First-principles data

At the SevenNet-0 (machine-learned potential) level, monoclinic Sn₃Si₄C₅Ge₂ in Cm, No. 8 (under biaxial strain of -1.6% in the (001) plane) shows a V/N of 15.6 Å3/atom.